When HO7P2Tl (No. 14) is calculated with derived from HSE06, and from the study of self-trapping (r2SCAN+rVV10, with the carrier's self-interaction removed), with any spin-orbit correction, the theoretical band gap, with any spin-orbit shift, less the depth of the self-trapped hole's level is 0.66 eV.
When Mg3O4Zn (No. 221) is calculated with derived from HSE06, and from the study of self-trapping (r2SCAN, with the carrier's self-interaction removed), with any spin-orbit correction, the theoretical band gap, with any spin-orbit shift, less the depth of the self-trapped hole's level is 3.12 eV.
We ran derived from HSE06, and from the study of self-trapping (r2SCAN, with the carrier's self-interaction removed), with any spin-orbit correction on hexagonal GaO3Y (No. 185) and found that its theoretical band gap, with any spin-orbit shift, less the depth of the self-trapped hole's level is 2.29 eV.
When Li2S3Si (No. 36) is calculated with derived from HSE06, and from the study of self-trapping (r2SCAN, with the carrier's self-interaction removed), with any spin-orbit correction, the theoretical band gap, with any spin-orbit shift, less the depth of the self-trapped hole's level is 3.01 eV.
When SbB3O6 (C2) is calculated with derived from HSE06, and from the study of self-trapping (r2SCAN, with the carrier's self-interaction removed), with any spin-orbit correction, the theoretical band gap, with any spin-orbit shift, less the depth of the self-trapped hole's level is 3.81 eV.
When otavite (cadmium(II) carbonate) is calculated with derived from HSE06, and from the study of self-trapping (r2SCAN+rVV10, with the carrier's self-interaction removed), with any spin-orbit correction, the theoretical band gap, with any spin-orbit shift, less the depth of the self-trapped hole's level is 3.59 eV.
We ran derived from HSE06, and from the study of self-trapping (r2SCAN+rVV10, with the carrier's self-interaction removed), with any spin-orbit correction on Ge2N3Na (No. 36) and found that its theoretical band gap, with any spin-orbit shift, less the depth of the self-trapped hole's level is 2.83 eV.
When HfLiNO (No. 109) is calculated with derived from HSE06, and from the study of self-trapping (r2SCAN+rVV10, with the carrier's self-interaction removed), with any spin-orbit correction, the theoretical band gap, with any spin-orbit shift, less the depth of the self-trapped hole's level is 2.88 eV.
We ran derived from HSE06, and from the study of self-trapping (r2SCAN, with the carrier's self-interaction removed), with any spin-orbit correction on Bi3Cl4O4Sm (No. 99) (remark: 4f levels left out) and found that its theoretical band gap, with any spin-orbit shift, less the depth of the self-trapped hole's level is 2.51 eV.
When tungstia (No. 62) is calculated with derived from HSE06, and from the study of self-trapping (r2SCAN, with the carrier's self-interaction removed), with any spin-orbit correction, the theoretical band gap, with any spin-orbit shift, less the depth of the self-trapped hole's level is 1.59 eV.
When Al2O7Sn2 (No. 15) is calculated with derived from HSE06, and from the study of self-trapping (r2SCAN, with the carrier's self-interaction removed), with any spin-orbit correction, the theoretical band gap, with any spin-orbit shift, less the depth of the self-trapped hole's level is 1.93 eV.
We ran derived from HSE06, and from the study of self-trapping (r2SCAN+rVV10, with the carrier's self-interaction removed), with any spin-orbit correction on BaSr2I6 (C2/c) and found that its theoretical band gap, with any spin-orbit shift, less the depth of the self-trapped hole's level is 2.74 eV.
When orthorhombic beryllium silicon nitride (No. 33) is calculated with derived from HSE06, and from the study of self-trapping (r2SCAN, with the carrier's self-interaction removed), with any spin-orbit correction, the theoretical band gap, with any spin-orbit shift, less the depth of the self-trapped hole's level is 5.20 eV.
We ran derived from HSE06, and from the study of self-trapping (r2SCAN, with the carrier's self-interaction removed), with any spin-orbit correction on β-trilithium vanadate and found that its theoretical band gap, with any spin-orbit shift, less the depth of the self-trapped hole's level is 3.94 eV.
When CaCl4F4Sr3 (No. 99) is calculated with derived from HSE06, and from the study of self-trapping (r2SCAN, with the carrier's self-interaction removed), with any spin-orbit correction, the theoretical band gap, with any spin-orbit shift, less the depth of the self-trapped hole's level is 4.04 eV.
We ran derived from HSE06, and from the study of self-trapping (r2SCAN+rVV10, with the carrier's self-interaction removed), with any spin-orbit correction on AlMgNO (No. 160) and found that its theoretical band gap, with any spin-orbit shift, less the depth of the self-trapped hole's level is 3.31 eV.